Computed values

Mg3Pd3AgZn2 in P-62m, hexagonal by r²SCAN -> avg. Bader vol. (Mg) 5.7 Å³, avg. Bader vol. (Pd) 23.1 Å³, avg. Bader vol. (Ag) 23.8 Å³, avg. Bader vol. (Zn) 15.4 Å³
Zn2AlAsO6 in C2/c, monoclinic by r²SCAN -> avg. Bader vol. (Zn) 10.0 Å³, avg. Bader vol. (Al) 3.2 Å³, avg. Bader vol. (As) 6.0 Å³, avg. Bader vol. (O) 12.0 Å³
YAg2SnS4 in P2/m by r²SCAN -> avg. Bader vol. (Ag) 18.6 Å³, avg. Bader vol. (Y) 14.3 Å³, avg. Bader vol. (Sn) 18.1 Å³, avg. Bader vol. (S) 24.6 Å³
CaBi2Cu2O4Se2 in I4/mmm, tetragonal by r2SCAN+rVV10 -> avg. Bader vol. (Ca) 11.1 Å³, avg. Bader vol. (Bi) 21.4 Å³, avg. Bader vol. (Cu) 12.8 Å³, avg. Bader vol. (O) 14.0 Å³, avg. Bader vol. (Se) 27.0 Å³
KCu2VSe4 in Ama2 by r²SCAN -> avg. Bader vol. (K) 23.4 Å³, avg. Bader vol. (Cu) 14.4 Å³, avg. Bader vol. (V) 10.3 Å³, avg. Bader vol. (Se) 33.9 Å³
TiFeP in P-62m, hexagonal by r²SCAN -> avg. Bader vol. (Ti) 9.3 Å³, avg. Bader vol. (Fe) 11.6 Å³, avg. Bader vol. (P) 16.7 Å³
Mg2ZrZn9 in R-3m by r²SCAN -> avg. Bader vol. (Mg) 6.5 Å³, avg. Bader vol. (Zr) 17.2 Å³, avg. Bader vol. (Zn) 17.5 Å³
La2Rh4ZnSb3 in P-4m2 by r²SCAN -> avg. Bader vol. (La) 22.1 Å³, avg. Bader vol. (Rh) 21.1 Å³, avg. Bader vol. (Zn) 14.5 Å³, avg. Bader vol. (Sb) 22.1 Å³